Computed values

According to Boltzmann equation in r²SCAN, with Ag's mass set to 63.5, AgZn3InS5 [P1] (temperature: 300, mass of: Ag, mass: 63.5) has a relative coherence contribution to the lattice thermal conductivity at 300 K (BTE, r2SCAN, one element's mass changed) of 3.07 %, a four-phonon contribution to the total scattering rate of heat-carrying phonons at 300 K with one element's mass modified (BTE, r2SCAN) of 24.3 %, a Λ50 at 300 K (phonon BTE, r2SCAN, mass of one element changed) of 224.5 nm, a lattice thermal conductivity along the a axis at 300 K from the Boltzmann transport equation in r2SCAN with the atomic mass of one element changed of 6.45 W m-1 K-1, a κL along b at 300 K (r2SCAN, phonon BTE, modified mass for one element) of 5.96 W m-1 K-1 and a κph ∥ c (300 K, phonon BTE, DFT-r2SCAN, modified mass for one element) of 5.82 W m-1 K-1. According to DFT-PBEsol, CaAu2O4 [I4_1/a] (carriers: electrons, per-atom: 0.05) has a superconducting transition temperature at a doping of 0.05 electrons per atom of 1.2 K, a Tc (anisotropic, 0.05 e⁻/atom doping) of 2.0 K, an electron-phonon coupling strength with 0.05 extra electrons per atom of 0.42 and an Allen-Dynes logarithmic average frequency ωln for n-type doping of 0.05 carriers per atom of 23.3 meV. At the G0W0 with spin-orbit coupling level, Nb2SbO6F [Imma] shows a calculated band gap of 3.16 eV. At the hybrid DFT (HSE06) level, Cu3In2GaSe6 [C2] shows a formation energy per atom of -0.60 eV per atom. At the r²SCAN+D4 level, YB (0001) [R-3m] shows a vacuum work function of 3.83 eV. According to DFT (r2SCAN), CdBe4Te5 [I-4m2] has a net spin moment of 0.00 μB per atom. According to DFT (r2SCAN), the (010) surface of Li2Sm2Si3 [Cmcm] has an E_surf of 1.14 J m-2. At the r²SCAN+rVV10 level, TiTa6Mo5 (110) [P4/mmm] shows an E_surf of 2.96 J m-2. According to r²SCAN+U, GaMoO3 [C2/c] has a crystal density of 5.46 g/cm^3 and a formation energy with respect to competing phases of 92 meV/atom. At the r²SCAN+rVV10 level, the (114) surface of MgNiIn4 [I4/mcm] (no spin) shows a vacuum work function of 4.14 eV. According to hybrid DFT (HSE06), ZnAlBS4 [I-4] has a net spin moment of 0.00 μB per atom. According to G0W0@r²SCAN, MgAg6In2 [P4_2/mnm] has an excited-electron lifetime at 2 eV from one-shot GW of 14.7 fs, an electron IMFP at 2 eV (G0W0) of 12.6 nm, an electron IMFP at 5 eV (G0W0) of 2.8 nm, a hot-hole lifetime at 2 eV (G0W0) of 10.6 fs and a G0W0 hole inelastic mean free path at 2 eV of 9.3 nm. At the HSE06 with independent particles level, Ba2AmZrO6 [P4/mmm] shows an ε∞ (HSE06-IPA) of 4.15 and a linear absorption coefficient at a wavelength of 193 nm from HSE06 hybrid-functional bands of 34.36 per μm. According to DFT (r2SCAN), the (11-2) surface of Y5Pt2O12 [C2/m] has a vacuum work function of 5.38 eV. According to r²SCAN+rVV10, Ag2Ga2Te3S [C2] has a phononic thermal conductivity κph parallel to the crystallographic a axis at 300 K from the BTE at the r2SCAN level of 0.81 W m-1 K-1, a lattice contribution to the thermal conductivity along b at 300 K (Boltzmann transport, r2SCAN meta-GGA) of 0.82 W m-1 K-1, a c-axis phonon thermal conductivity κph at T = 300 K (Boltzmann transport equation, r²SCAN meta-GGA) of 0.74 W m-1 K-1, a Λ at κ_cum/κL = 0.5 (r2SCAN phonon BTE, 300 K) of 10.3 nm, a directionally averaged lattice thermal conductivity κl at 300 K for a monoisotopic composition (Peierls–Boltzmann equation, r2SCAN) of 0.76 W m-1 K-1 and a proportion of heat-carrying phonon scattering due to four-phonon interactions in an r2SCAN BTE calculation at 300 K of 24.5 %. According to DFT (r2SCAN), MnFeSi2 (110) [P2_1] has an E_surf of 1.84 J m-2.